DFT results

## MgCo2Mn2O8 in Imm2, start: r²SCAN
G0W0@r²SCAN results
G0W0 quasiparticle band gap (r2SCAN starting point): 2.16 eV
smallest direct QP gap between same-spin bands from single-shot GW on r2SCAN: 2.27 eV
spin splitting of the conduction band edge (r2SCAN+G0W0): 0.00 eV
spin splitting ΔE_VBM (G₀W₀/r²SCAN): 0.00 eV